## Si(111):H with one H per top Si, etch step (*Si)SiI3 + I(g) → *Si• + SiI4(g) (I• breaking the last Si-Si back bond), 1.15 nm² cell
r2SCAN+rVV10 results
remark: not checked against measurements; its electronic state is in doubt
product desorption energy: 0.45 eV

## monoclinic HfO2(-111) hydroxylated to 2.3 bridged and 2.3 terminal OH groups/nm², surface Hf atom (bonded to 6 O, and to O of the adsorbate; 1.8 Å below the adsorbate-free surface's top heavy atom) beside the adsorbed product of the step O-H* + O-Hf(OMe)3* → (O)2Hf(OMe)2* + MeOH (earlier: Hf(OMe)4 monomer binds at O-H and loses OMe as MeOH), coverage 0.76 per nm²
PBEsol ΔSCF on r2SCAN+rVV10 geometries results
remark: its lab check passed, but had no case like this; the product may have lower forms; less sure for a transition metal in a compound
E_B(Hf 4f7/2) − E_B(substrate Hf 4f7/2): 0.05 eV

## Mo(110) (clean surface), Cl atom (in Cl3Si; bonded to Si, and to Mo of the surface) of the adsorbed product of the step SiCl4 → SiCl3* + Cl*, coverage 0.89 per nm²
r2SCAN ΔSCF on r2SCAN+rVV10 geometries results
remark: its lab check passed, but had no case like this; the product may have lower forms
Cl 2p3/2 binding energy (referenced to the Fermi level, calibrated to one measured line): 199.37 eV

## Cr(CO)4⁻ formation through loss of neutral CO in DEA to gaseous Cr(CO)5
PBE0-D3(BJ)//ωB97X-D3(BJ) results
remark: not checked against measurements
thermochemical reaction threshold ΔE(0 K): -0.03 eV